Simulation summary

Compound  Space group  System  Theory  Remark  Result
zinc-blende ZnSe  F-43m, No. 216  Co_i  DD-RSH-CAM  a lower state may be missing; less sure for a partly filled d or f shell; this method missed its lab check  transition level above valence band (+2/+1) 1.66 eV; transition level below conduction band (+2/+1) 1.42 eV
indium gallium zinc oxide (InGaZnO4)  P2/m, No. 10  V_Zn, no cation disorder, net spin moment 0 μB in charge state 0 and 1 μB in charge state -1, charge state 0 being a metastable configuration  hybrid DFT (HSE06)  one charge is never the lowest (negative U); may be a broken-symmetry spin state  transition level above valence band (0/-1) 0.71 eV; transition level below conduction band (0/-1) 2.31 eV
gallium aluminum nitride (GaAl7N8)  Cm, No. 8  Cr_Al, ordered compound, not a random alloy, Wyckoff site 4b, 4 × N at d_avg = 1.89 Å  G0W0 from r2SCAN + r2SCAN relaxation energies  less sure for a partly filled d or f shell; a charge may not be stable; an unsure finite-size correction; the host's gap may be too narrow; not converged with the cell's size; not checked against measurements  transition level above valence band (+3/+2) 0.29 eV
HfSiO4  I4_1/amd, No. 141  V_O–V_Hf, lowest-energy configuration for each charge state  hybrid DFT (HSE06)  not checked against measurements  transition level above valence band (-2/-3) 4.79 eV; pressure coefficient of the transition level's height above the valence band (-2/-3) -5 meV/GPa; pressure coefficient of the transition level's depth below the conduction band (-2/-3) 30 meV/GPa
4H-SiC  P6_3mc, No. 186  V_C–O_C, lowest-energy configuration for each charge state  DD-r2SCAN  not checked against measurements  transition level above valence band (+2/+1) 1.40 eV; pressure coefficient of the transition level's height above the valence band (+2/+1) -4 meV/GPa; pressure coefficient of the transition level's depth below the conduction band (+2/+1) 7 meV/GPa
In4AsP3  P-43m, No. 215  Ta_i, alloy with ordered site occupancies  DD-RSH-CAM + a hydrogenic model with r2SCAN's band mass  a lower state may be missing; spin-orbit coupling matters here, and is left out; less sure for a partly filled d or f shell; this method missed its lab check  transition level above valence band (+1/0) 1.18 eV; transition level below conduction band (+1/0) 0.00 eV
hafnium zirconium oxide (HfZrO4)  P-1, No. 2  S_O, at the 2i position of the ordered alloy, a site surrounded by 1 Hf, 2 Zr and 1 O atoms at 2.20 Å on average  hybrid DFT (HSE06)  the host's gap may be too narrow  transition level above valence band (+4/+2) 1.57 eV; transition level below conduction band (+4/+2) 3.88 eV; transition level above valence band (+2/0) 2.11 eV; transition level below conduction band (+2/0) 3.34 eV
β-Si3N4  -  Pd_Si  r2SCAN with HSE06 band edges  less sure for a partly filled d or f shell; an unsure finite-size correction; the host's gap may be too narrow  transition level above valence band (-2/-3) 4.05 eV; transition level below conduction band (-2/-3) 1.72 eV; transition level above valence band (-3/-4) 4.57 eV; transition level below conduction band (-3/-4) 1.20 eV
monoclinic HfO2  P21/c  C on O's site next to Mg on Hf's site, in its lowest form at each charge  hybrid DFT (HSE06)  its two charges lie on unlike sites or axes; not checked against measurements  transition level above valence band (+1/0) 3.54 eV; pressure coefficient of the transition level's height above the valence band (+1/0) 16 meV/GPa; pressure coefficient of the transition level's depth below the conduction band (+1/0) -15 meV/GPa
substitutional Sb on the B site (Sb_B) in freestanding monolayer h-BN  -  -  r2SCAN+rVV10 with spin–orbit coupling  such values missed their lab check  transition level above valence band (0/-1) 4.94 eV; transition level relative to the vacuum level (0/-1) -1.10 eV
tetragonal PbTiO3  P4mm  Ta on Ti's site  r2SCAN with HSE06 band edges + a polaron self-interaction correction  spin-orbit coupling matters here, and is left out; less sure for a partly filled d or f shell; the host's gap is unsure; this method missed its lab check  transition level above valence band (+1/0) 2.89 eV; transition level below conduction band (+1/0) 0.17 eV
monoclinic ZrO2  P21/c  S on O's site, on the O site with 3 Zr neighbours at a mean 2.09 Å, net spin 0 μB at charge 0 and 1 μB at charge -1  DD-r2SCAN  -  transition level above valence band (0/-1) 5.54 eV; transition level below conduction band (0/-1) 0.47 eV